{"compound": "Al3ReO6", "space_group": "#148", "method": "r2SCAN", "V/N [Å³/atom]": 9.1}
{"compound": "Mg2PdTe2", "space_group": "#122", "method": "r2SCAN", "V/N [Å³/atom]": 23.6}